DFT results

DD-RSH-CAM gives a vanadium-for-Al substitution (4-fold site) in rhombohedral aluminum carbide (substitution level 1/36) a calculated max. energy gap near EF of 2.045 eV, a calculated highest occupied to lowest unoccupied eigenvalue gap of 2.045 eV, a total magnetic moment per cell of 2 Bohr magnetons and a largest local magnetic moment (spin contribution) of 1.579 Bohr magnetons. Experiment gives undoped Al4C3 (R-3m) a band gap of 3.0 eV (approximate value). LDA predicts that an Ir-for-Ca substitution (IrCa) in K2NiF4-type dicalcium silicate (I4/mmm) (substitution level 1/10) (remark: doubtful) has a calculated max. energy gap near EF of 0.823 eV. HSE predicts that Cd2ZnS2Se (R3) has a calculated max. energy gap near EF of 1.943 eV and a calculated highest occupied to lowest unoccupied eigenvalue gap of 1.943 eV. r²SCAN predicts that PtCu6(10-11) (R-3m) (thickness t = 6.9 Å) has a surface energy per unit area of 1.72 J/m^2. GGA-PBEsol predicts that a neutral Zr-on-Pd antisite defect (ZrPd) in ZrPdSb (Pnma) (cell size N_atoms = 24) has a N(E) within ~0.4 eV of EF of 0.578 states/eV per atom. r2SCAN+SOC predicts that a Sb-for-Zn substitution (SbZn) (site 3 of 7) in MgZn7S7Te (P1) (substitution level 1/14) (remark: doubtful: it includes the strain energy of another functional's geometry) has an energy of substitution of 3.47 eV. SOGGA gives Pd2Co2Ni2Si3 (Amm2) a calculated Eg of 0.00 eV. HSE predicts that Cs3BiTe3 (R3m) has a calculated Eg of 1.70 eV. HSE gives WTiO4 (P21212) (remark: doubtful: it includes the strain energy of another functional's geometry) a ΔHf of -2.37 eV/atom. rVV10 predicts that a Cl-for-Se substitution (ClSe) (site 1 of 2) in 3R-niobium diselenide (R3m) (substitution level 1/32) has an energy of substitution of -1.21 eV. GGA-PBEsol predicts that Pt4AuCu (P4/mmm) has a N(E) within ~0.4 eV of EF of 1.102 states/eV per atom. r²SCAN gives a Cu-for-Pd substitution (CuPd) in LaPdAl11 (C2/m) (substitution level 1/4) a N(E) within ~0.4 eV of EF of 0.416 states/eV per atom. HSE predicts that HgMg2TeSSe (Pm) has a calculated Eg of 1.43 eV. r²SCAN predicts that a neutral Zn vacancy (site 2 of 2) in Mg3Cd3Zn2S8 (P-4) (32-atom cell) has a total magnetic moment per cell of 2 Bohr magnetons and a largest local magnetic moment (spin contribution) of 0.368 Bohr magnetons. HSE predicts that YAlCO(11-20) (R-3m) (thickness t = 6.9 Å) has an E_vac − E_VBM of 3.81 eV. LDA gives a two-dimensional crystal of Mo2S2SeTe (Pm) (4-layer slab) (remark: doubtful) a CBM depth below vacuum of 4.07 eV.